Simulation summary

In$_{12}$Ga$_{2}$Sn$_{5}$ (C2/m) / DFT-r2SCAN / average volume of indium atoms by Bader partitioning 26.6 Å3 / average volume of gallium atoms by Bader partitioning 20.3 Å3 / average volume of tin atoms by Bader partitioning 29.8 Å3
Sc$_{2}$ZrRh (Imm2) / DFT-r2SCAN / average volume of scandium atoms by Bader partitioning 13.2 Å3 / average volume of zirconium atoms by Bader partitioning 24.4 Å3 / average volume of rhodium atoms by Bader partitioning 30.8 Å3
ZrV(PO$_{4}$)$_{3}$ (R3c) / DFT-r2SCAN / average volume of zirconium atoms by Bader partitioning 10.0 Å3 / average volume of vanadium atoms by Bader partitioning 6.3 Å3 / average volume of phosphorus atoms by Bader partitioning 2.8 Å3 / average volume of oxygen atoms by Bader partitioning 16.3 Å3
Ce$_{2}$O$_{2}$IBr (P4mm) / r2SCAN+U / average volume of cerium atoms by Bader partitioning 19.4 Å3 / average volume of oxygen atoms by Bader partitioning 13.0 Å3 / average volume of iodine atoms by Bader partitioning 46.1 Å3 / average volume of bromine atoms by Bader partitioning 37.5 Å3
ScMgRh (I4mm) / DFT-r2SCAN / average volume of scandium atoms by Bader partitioning 12.6 Å3 / average volume of magnesium atoms by Bader partitioning 8.7 Å3 / average volume of rhodium atoms by Bader partitioning 34.0 Å3
CrFe$_{11}$Si$_{4}$ (R$\bar{3}$m) / DFT-r2SCAN / average volume of chromium atoms by Bader partitioning 9.6 Å3 / average volume of iron atoms by Bader partitioning 10.7 Å3 / average volume of silicon atoms by Bader partitioning 12.5 Å3
Sr$_{2}$AuGeSi$_{2}$ (Fmmm) / DFT-r2SCAN / average volume of strontium atoms by Bader partitioning 19.4 Å3 / average volume of gold atoms by Bader partitioning 30.5 Å3 / average volume of germanium atoms by Bader partitioning 27.1 Å3 / average volume of silicon atoms by Bader partitioning 23.9 Å3
LaYGeSe (R3m) / r2SCAN+rVV10 / average volume of lanthanum atoms by Bader partitioning 23.2 Å3 / average volume of yttrium atoms by Bader partitioning 16.6 Å3 / average volume of germanium atoms by Bader partitioning 35.1 Å3 / average volume of selenium atoms by Bader partitioning 34.1 Å3
Fe$_{2}$Ga (P6$_{3}$/mmc) / DFT-r2SCAN / average volume of iron atoms by Bader partitioning 12.1 Å3 / average volume of gallium atoms by Bader partitioning 13.6 Å3
Sc8P3NS4 (R-3m) / DFT-r2SCAN / average volume of scandium atoms by Bader partitioning 10.4 Å3 / average volume of phosphorus atoms by Bader partitioning 25.6 Å3 / average volume of nitrogen atoms by Bader partitioning 17.5 Å3 / average volume of sulfur atoms by Bader partitioning 25.0 Å3
Ir$_{3}$InGa$_{2}$ (P4/mmm) / DFT-r2SCAN / average volume of iridium atoms by Bader partitioning 18.5 Å3 / average volume of indium atoms by Bader partitioning 14.2 Å3 / average volume of gallium atoms by Bader partitioning 9.6 Å3
Cu$_{7}$Ag (Cmmm) / DFT-r2SCAN / average volume of copper atoms by Bader partitioning 11.8 Å3 / average volume of silver atoms by Bader partitioning 15.2 Å3
VWIr$_{3}$ (P$\bar{1}$) / DFT-r2SCAN / average volume of vanadium atoms by Bader partitioning 9.0 Å3 / average volume of tungsten atoms by Bader partitioning 12.8 Å3 / average volume of iridium atoms by Bader partitioning 16.6 Å3
TaW$_{2}$Mo$_{3}$ (P4/mmm) / DFT-r2SCAN / average volume of tantalum atoms by Bader partitioning 15.1 Å3 / average volume of tungsten atoms by Bader partitioning 16.7 Å3 / average volume of molybdenum atoms by Bader partitioning 15.9 Å3
CaScTiIr2 (I-4m2) / DFT-r2SCAN / average volume of calcium atoms by Bader partitioning 14.1 Å3 / average volume of scandium atoms by Bader partitioning 10.9 Å3 / average volume of titanium atoms by Bader partitioning 11.9 Å3 / average volume of iridium atoms by Bader partitioning 32.4 Å3
V$_{3}$NiC (P2$_{1}$/m) / DFT-r2SCAN / average volume of vanadium atoms by Bader partitioning 10.6 Å3 / average volume of nickel atoms by Bader partitioning 14.4 Å3 / average volume of carbon atoms by Bader partitioning 10.5 Å3
Ag$_{4}$Te$_{3}$ (Fd$\bar{3}$m) / r2SCAN+rVV10 / average volume of silver atoms by Bader partitioning 24.1 Å3 / average volume of tellurium atoms by Bader partitioning 33.3 Å3
NbNiCu (P6/mmm) / DFT-r2SCAN / average volume of niobium atoms by Bader partitioning 13.7 Å3 / average volume of nickel atoms by Bader partitioning 12.8 Å3 / average volume of copper atoms by Bader partitioning 13.0 Å3
CaIr$_{4}$As$_{12}$ (Im$\bar{3}$) / DFT-r2SCAN / average volume of calcium atoms by Bader partitioning 13.8 Å3 / average volume of iridium atoms by Bader partitioning 19.0 Å3 / average volume of arsenic atoms by Bader partitioning 19.0 Å3
NiHf2S4 (Fd-3m) / DFT-r2SCAN / average volume of nickel atoms by Bader partitioning 13.4 Å3 / average volume of hafnium atoms by Bader partitioning 12.4 Å3 / average volume of sulfur atoms by Bader partitioning 23.7 Å3
C$_{12}$H$_{18}$O$_{4}$ (P$\bar{1}$) / r2SCAN+rVV10 / average volume of carbon atoms by Bader partitioning 7.5 Å3 / average volume of hydrogen atoms by Bader partitioning 6.3 Å3 / average volume of oxygen atoms by Bader partitioning 16.2 Å3
Rb$_{2}$TlTeS (P2$_{1}$/m) / r2SCAN+rVV10 / average volume of rubidium atoms by Bader partitioning 29.1 Å3 / average volume of thallium atoms by Bader partitioning 30.0 Å3 / average volume of tellurium atoms by Bader partitioning 51.3 Å3 / average volume of sulfur atoms by Bader partitioning 39.6 Å3
W$_{3}$MoTe$_{4}$Se$_{4}$ (P$\bar{6}$m2) / r2SCAN+rVV10 / average volume of tungsten atoms by Bader partitioning 15.8 Å3 / average volume of molybdenum atoms by Bader partitioning 14.4 Å3 / average volume of tellurium atoms by Bader partitioning 28.5 Å3 / average volume of selenium atoms by Bader partitioning 25.2 Å3
Na$_{5}$V$_{3}$F$_{12}$ (P$\bar{6}$2m) / r2SCAN+U / average volume of sodium atoms by Bader partitioning 8.1 Å3 / average volume of vanadium atoms by Bader partitioning 9.4 Å3 / average volume of fluorine atoms by Bader partitioning 14.4 Å3